Computed values

compound, case, method, remark, result
reaction [Sn(OH)5(H2O)]⁻(aq) ⇌ [Sn(OH)6]²⁻(aq) + H⁺(aq), -, ωB97M-V/SMD//B3LYP-D4 with 12 explicit outer waters plus a DLPNO-CCSD(T) correction found without them, the same calculation in ωB97M-V/SMD missed its lab check; the method's mean absolute error on like measurements is 1.9 log units, negative base-10 logarithm of the acid dissociation constant at 25 °C 9.3
the aqueous equilibrium [Ta(C3H2O4)(OH)3(H2O)] ⇌ [TaO(C3H2O4)(OH)2(H2O)]⁻ + H⁺, "ligand, in any protonation state: malonate", PBE0-D3(BJ)/SMD//B3LYP-D4 with no outer waters and a literature proton hydration energy, the same calculation in ωB97M-V/SMD missed its lab check; the method's mean absolute error on like measurements is 4.1 log units, negative base-10 logarithm of the acid dissociation constant at 25 °C 3.6
[Al(H2O)6]³⁺(aq) ⇌ [Al(OH)(H2O)5]²⁺(aq) + H⁺(aq), -, ωB97M-V/SMD//B3LYP-D4 with 12 explicit outer waters plus a DLPNO-CCSD(T) correction found without them, the same calculation in ωB97M-V/SMD missed its lab check; the method's mean absolute error on like measurements is 1.9 log units, negative base-10 logarithm of the acid dissociation constant at 25 °C 4.1
the aqueous equilibrium [TiO(C2H5NO2)(H2O)4]²⁺ ⇌ [Ti(C2H5NO2)(OH)3(H2O)2]⁺ + H⁺, "ligand, in any protonation state: glycinate", PBE0-D3(BJ)/SMD//B3LYP-D4 with 12 explicit outer waters, the same calculation in ωB97M-V/SMD missed its lab check; the method's mean absolute error on like measurements is 2.2 log units, negative base-10 logarithm of the acid dissociation constant at 25 °C 2.9
formation of [Zn(C2H7NO)(OH)(H2O)]⁺(aq) from [Zn(C2H7NO)(H2O)4]²⁺(aq) with release of H⁺ and 2 H2O into solution, "ligand, in any protonation state: ethanolamine", r2SCAN-D4/SMD//B3LYP-D4 with no outer waters and a literature proton hydration energy, the same calculation in ωB97M-V/SMD missed its lab check; the method's mean absolute error on like measurements is 4.0 log units, negative base-10 logarithm of the acid dissociation constant at 25 °C 9.6
aqueous equilibrium [Bi(C2H3N3)(H2O)7]³⁺ ⇌ [Bi(C2H3N3)(OH)(H2O)4]²⁺ + 2 H2O + H⁺, "ligand, in any protonation state: 1,2,4-triazole", r2SCAN-D4/SMD//B3LYP-D4 with no outer waters and a literature proton hydration energy, the same calculation in ωB97M-V/SMD missed its lab check; the method's mean absolute error on like measurements is 4.0 log units, negative base-10 logarithm of the acid dissociation constant at 25 °C -1.0
acid dissociation [Cu(C6H5N3)(H2O)2]⁺(aq) ⇌ [Cu(C6H4N3)(H2O)](aq) + H2O + H⁺(aq), "ligand, in any protonation state: benzotriazole", PBE0-D3(BJ)/SMD//B3LYP-D4 with 12 explicit outer waters, the same calculation in ωB97M-V/SMD missed its lab check; the method's mean absolute error on like measurements is 2.2 log units, negative base-10 logarithm of the acid dissociation constant at 25 °C 2.5
loss of H⁺ from the neutral complex [Zn(C6H6O7)(H2O)3] to give [Zn(C6H5O7)(H2O)3]⁻ in water, "ligand, in any protonation state: citrate", PBE0-D3(BJ)/SMD//B3LYP-D4 with 12 explicit outer waters, the same calculation in ωB97M-V/SMD missed its lab check; the method's mean absolute error on like measurements is 2.2 log units, negative base-10 logarithm of the acid dissociation constant at 25 °C 0.9
loss of H⁺ from the neutral complex [Mn(OH)3(H2O)3] to give [Mn(OH)4(H2O)2]⁻ in water, -, r2SCAN-D4/SMD//B3LYP-D4 with 12 explicit outer waters, the same calculation in ωB97M-V/SMD missed its lab check; the method's mean absolute error on like measurements is 2.6 log units, negative base-10 logarithm of the acid dissociation constant at 25 °C 5.0
"dissociation of aqueous [MoO2F(OH)(H2O)2] into [MoO3F(H2O)]⁻, H⁺ and H2O", -, LC-ωPBE-D3(BJ)/SMD//B3LYP-D4 with no outer waters and a literature proton hydration energy, the same calculation in ωB97M-V/SMD missed its lab check; the method's mean absolute error on like measurements is 4.1 log units, negative base-10 logarithm of the acid dissociation constant at 25 °C 2.5
reaction [MoO2(C6H6O7)(OH)]⁻(aq) ⇌ [MoO2(C6H5O7)(OH)]²⁻(aq) + H⁺(aq), "ligand, in any protonation state: citrate", r2SCAN-D4/SMD//B3LYP-D4 with 12 explicit outer waters, the same calculation in ωB97M-V/SMD missed its lab check; the method's mean absolute error on like measurements is 2.6 log units, negative base-10 logarithm of the acid dissociation constant at 25 °C 3.7
the aqueous equilibrium [Cu(NH3)3(H2O)2]²⁺ ⇌ [Cu(NH3)3(OH)]⁺ + H2O + H⁺, -, ωB97M-V/SMD//B3LYP-D4 with no outer waters and a literature proton hydration energy, this method missed its lab check; the method's mean absolute error on like measurements is 4.1 log units, negative base-10 logarithm of the acid dissociation constant at 25 °C 6.8; standard Gibbs energy of reaction (Δ_rG°) at 25 °C 38.9 kJ/mol